Crystal & System & Method & Remark & Electric quadrupole coupling constant C_Q of the O-17 nucleus [MHz] \\
\hline
reduced-density amorphous InGaZnO$_{4}$ (ρ = 5.24 g cm⁻³) & O atom (bonded to 2 In and 1 Ga at 1.82 to 2.17 Å), quenched sample no. 2, free of defects & r2SCAN with semicore states & such values missed their lab check; a learned potential made the glass & 5.33 \\